Calculated properties

r²SCAN ΔSCF run on wurtzite GaN, nearest-neighbor Be_Ga–Ge_Ga pair, charge 0, atom: Ge with 4 N at 1.86 to 1.91 Å, part of the defect (remark: such values missed their lab check) finished: Ge 2p XPS chemical shift vs. Ge on the Ga site (q = +1) = -0.50 eV, Ge 2p BE shift due to initial-state effects, relative to the Ge-on-Ga defect at q = +1 = -0.51 eV, Ge 2p XPS shift due to final-state effects (referenced to germanium substituting for gallium in the +1 charge state) = 0.01 eV
HSE06 ΔSCF on r²SCAN geometries run on diamond-cubic Ge (No. 227), nearest-neighbor B_Ge–S_Ge pair, at the measured lattice, charge +1, atom: Ge with 1 S at 2.43 Å and 3 Ge at 2.45 to 2.47 Å, 2.4 Å from the defect (remark: such values missed their lab check; one k-point can split like atoms by about 0.3 eV) finished: ΔBE(Ge 2p) vs. defect-free bulk = 0.86 eV
PBEsol ΔSCF on HSE06 geometries run on GeO2/Ge(001) interface, Ge atom (bonded to 4 Ge at 2.45 to 2.78 Å; 4.4 Å from the defect's centre; 5.2 Å into the Ge from the interface) at interstitial H (charge -1; 7.8 Å into the Ge from the interface) in a stack (remark: atoms' shifts narrowly missed their lab check; one small model of the interface) finished: Ge 2p CLS vs. the average BE inside defect-free Ge = -0.67 eV, initial-state contribution to the Ge 2p core-level shift relative to the mean line position inside the defect-free Ge = -0.63 eV, contribution of final-state effects to ΔE_B(Ge 2p), measured from the mean E_B inside the Ge without the defect = -0.04 eV
PBEsol ΔSCF on r²SCAN geometries run on bixbyite Y2O3, nearest-neighbor Ge_Y–Ge_Y pair, charge +2, on the Y site with 6 O at 2.25 to 2.33 Å, atom: Ge with 4 O at 1.79 to 1.82 Å, part of the defect (remark: such values missed their lab check) finished: Ge 2p XPS chemical shift vs. Ge on the Y site (q = +1) = 0.09 eV
PBEsol ΔSCF on r²SCAN geometries run on alpha-quartz GeO2 (No. 152), nearest-neighbor Hf_Ge–H_i pair, charge +1, atom: Ge with 4 O at 1.72 to 1.83 Å, 2.3 Å from the defect (remark: such values missed their lab check) finished: ΔBE(Ge 2p) vs. defect-free bulk = 1.09 eV
r²SCAN ΔSCF on HSE06 geometries run on pseudomorphic Si0.5Ge0.5 layer on the Si(001) substrate, Ge atom (bonded to 2 Si at 2.39 to 2.62 Å and 2 Ge at 2.45 to 2.51 Å; 3.5 Å from the defect's centre; 2.4 Å into the Si0.5Ge0.5 from the interface) at a Ge vacancy (charge -2; 4.9 Å into the Si0.5Ge0.5 from the interface) in a stack (remark: atoms' shifts narrowly missed their lab check; one small model of the interface) finished: ΔBE (Ge 2p, same atom, with defect minus without) = -0.81 eV
PBEsol ΔSCF on r²SCAN geometries run on m-ZrO2, nearest-neighbor Al_Zr–Ge_Zr pair, charge -3, atom: Ge with 3 O at 1.97 to 2.02 Å, part of the defect (remark: such values missed their lab check) finished: Ge 2p XPS chemical shift vs. Ge on the Zr site (q = 0) = -1.96 eV
HSE06 ΔSCF run on SiO2/Ge(001) interface, Ge atom (bonded to 1 P at 2.40 Å and 3 Ge at 2.45 to 2.48 Å; bonded to the added P; 2.0 Å into the Ge from the interface) at a Ge dangling bond (backed by two Ge and one O) with P in place of the Ge (charge 0; 0.6 Å into the Ge from the interface) in a stack (remark: atoms' shifts narrowly missed their lab check; one small model of the interface) finished: ΔBE (Ge 2p, same atom, with defect minus without) = 0.10 eV
PBEsol ΔSCF on HSE06 geometries run on Al2O3 on Ge(001), Ge atom (bonded to 1 F at 1.77 Å, 1 O at 1.89 Å and 2 Ge at 2.45 to 2.54 Å; bonded to the added F; 0.1 Å into the amorphous Al2O3 from the interface) at a Ge dangling bond (backed by three Ge) with added F (charge 0; 0.4 Å into the amorphous Al2O3 from the interface) in a stack (remark: atoms' shifts narrowly missed their lab check; one small model of the interface; the defect has rebonded away from its first site) finished: ΔBE (Ge 2p, same atom, with defect minus without) = 0.63 eV, Ge 2p initial-state shift referenced to the same atom without the defect = 0.40 eV, core-hole screening contribution to the Ge 2p shift with respect to the same atom in the absence of the defect = 0.23 eV
PBEsol ΔSCF on HSE06 geometries run on HfO2/SiO2 gate stack on Si0.75Ge0.25(001) biaxially strained to Si, Ge atom (bonded to 3 Si at 2.38 to 2.48 Å; 2.2 Å from the defect's centre; 3.2 Å into the Si0.75Ge0.25 from the Si0.75Ge0.25/SiO2 interface at the channel's upper face) at a Si vacancy (charge -1; spin moment 1 μB; 1.7 Å into the Si0.75Ge0.25 from the Si0.75Ge0.25/SiO2 interface at the channel's upper face) in a stack (remark: atoms' shifts narrowly missed their lab check; one small model of the interface; the alloy is an ordered stand-in; the mean of any spin-split line; atoms move off their sites) finished: ΔBE (Ge 2p, same atom, with defect minus without) = -0.86 eV
HSE06 ΔSCF run on SiO2-capped Si0.5Ge0.5(001) pseudomorphically strained to silicon, Ge atom (bonded to 2 Si at 2.36 to 2.38 Å and 2 Ge at 2.42 to 2.43 Å; 3.3 Å from the defect's centre; 7.6 Å into the Si0.5Ge0.5 from the other interface) at interstitial H (charge +1; 8.3 Å into the Si0.5Ge0.5 from the interface) in a stack (remark: atoms' shifts narrowly missed their lab check; one small model of the interface; the alloy is an ordered stand-in) finished: ΔBE(Ge 2p) vs. the interior average of defect-free Si0.5Ge0.5 = 0.42 eV
HSE06 ΔSCF run on SiO2-capped Si0.75Ge0.25(001) pseudomorphically strained to silicon, Ge atom (bonded to 3 Si at 2.34 to 2.38 Å and 1 Ge at 2.42 Å; 2.4 Å from the defect's centre; 4.8 Å into the Si0.75Ge0.25 from the interface) at a Si vacancy (charge -1; spin moment 1 μB; 3.4 Å into the Si0.75Ge0.25 from the interface) in a stack (remark: atoms' shifts narrowly missed their lab check; one small model of the interface; the alloy is an ordered stand-in; the mean of any spin-split line; atoms move off their sites; a bond of the stack has broken; the defect has rebonded away from its first site) finished: ΔBE (Ge 2p, same atom, with defect minus without) = -0.45 eV
HSE06 ΔSCF on r²SCAN geometries run on wurtzite AlN (No. 186), nearest-neighbor Ge_Al–Mg_Al pair, charge 0, atom: Ge with 4 N at 1.83 to 1.89 Å, part of the defect (remark: such values missed their lab check) finished: Ge 2p XPS chemical shift vs. Ge on the Al site (q = +1) = -0.60 eV
r²SCAN ΔSCF run on hexagonal La2O3 (No. 164), nearest-neighbor Ge_La–V_La pair, charge -2, atom: Ge with 4 O at 1.76 to 1.80 Å, part of the defect (remark: such values missed their lab check) finished: Ge 2p XPS chemical shift vs. Ge on the La site (q = +1) = -0.50 eV, Ge 2p BE shift due to initial-state effects, relative to the Ge-on-La defect at q = +1 = -0.51 eV, Ge 2p XPS shift due to final-state effects (referenced to germanium substituting for lanthanum in the +1 charge state) = 0.01 eV
HSE06 ΔSCF run on SiO2/Si0.25Ge0.75(001) stack (unstrained substrate), Ge atom (bonded to 1 Si at 2.50 Å and 2 Ge at 2.54 to 2.56 Å; 0.0 Å from the defect's centre; 0.1 Å into the Si0.25Ge0.75 from the interface) at a Ge dangling bond (backed by two Ge and one Si) (charge -1; 0.1 Å into the Si0.25Ge0.75 from the interface) in a stack (remark: atoms' shifts narrowly missed their lab check; one small model of the interface; the alloy is an ordered stand-in) finished: ΔBE(Ge 2p) vs. the interior average of defect-free Si0.25Ge0.75 = -1.19 eV